At the PBEsol on HSE06 geometries level, Ga replacing Mg adjacent to Ti replacing Mg in Mg1 O1 (charge 0, spin 1/2, about C2v symmetry, nucleus: Mg with 6 O at 2.01 to 2.12 Å, 5.0 Å from the atom with the most spin, mean of 2 alike) (remark: this charge is never the stable one) shows a quadrupole coupling eQVzz/h of ²⁵Mg of -4.71 MHz and a net spin on the atom (in its Voronoi cell) of -0.001 electrons.
According to r2SCAN on HSE06 geometries, Be replacing Si adjacent to Mg replacing Si in 4H-SiC (4H polytype, charge 0, spin 1, on the hexagonal site of Si and the hexagonal site of Si, about C1 symmetry, nucleus: Mg with 4 C at 2.13 to 2.16 Å, part of the defect, 2.13 Å from the atom with the most spin) (remark: may be spin-contaminated) has a quadrupole coupling eQVzz/h of ²⁵Mg of -3.34 MHz and a net spin on the atom (in its Voronoi cell) of 0.123 electrons.
According to DD-PBE0 on HSE06 geometries, Mg replacing Al adjacent to Sc replacing Al in Al1 N1 (charge 0, spin 1/2, about Cs symmetry, nucleus: Mg with 4 N at 1.99 to 2.21 Å, part of the defect, 2.21 Å from the atom with the most spin) has a quadrupole coupling eQVzz/h of ²⁵Mg of 21.0 MHz and a net spin on the atom (in its Voronoi cell) of 0.021 electrons.
At the r2SCAN on HSE06 geometries level, Mg replacing Si adjacent to the O interstitial in beta-Si3N4 (space group P63/m) (charge -1, spin 1/2, about Cs symmetry, nucleus: Mg with 4 N at 1.91 to 2.22 Å and 1 O at 2.25 Å, part of the defect, 2.25 Å from the atom with the most spin) shows a quadrupole coupling eQVzz/h of ²⁵Mg of 27.0 MHz and a net spin on the atom (in its Voronoi cell) of 0.007 electrons.